VMo intermetallic [Pm-3m] was studied in RPA on RPBE's orbitals, for r²SCAN's lowest face, where its surface formation energy calculated within the random-phase approximation (RPA) equals 3.05 J/m².